We ran vdW-DF3-opt2 on Al6P2AsSb3 (space group P3m1) (+3% biaxial strain in the (11-20) plane) and found that its volume per atom is 26.4 A^3/atom.
When ordered Rb0.5K0.5O3 (space group C2/m, No. 12) is calculated with PBEsol, the volume per atom is 16.9 A^3/atom.
When Zn5Al3P4 (space group Cm, No. 8) is calculated with r²SCAN, the volume per atom is 16.3 A^3/atom.
We ran PET-OMAD-S (machine-learned potential) on BiAuRbCs (space group Ama2, No. 40) and found that its volume per atom is 40.0 A^3/atom.
We ran PBEsol on AlCuTe2 (space group R3m, No. 160) (+1.5% [1-100] uniaxial strain) and found that its volume per atom is 27.0 A^3/atom.
When GaInZn4O7 (space group P63/mmc, No. 194) is calculated with MACE-MPA-0 (machine-learned potential), the volume per atom is 12.3 A^3/atom.
When Sr4GeS5 (space group I4) is calculated with r²SCAN+rVV10, the volume per atom is 26.2 A^3/atom.
We ran r²SCAN on ordered Si0.75Ge0.25 (space group C2/m, No. 12) and found that its volume per atom is 20.7 A^3/atom.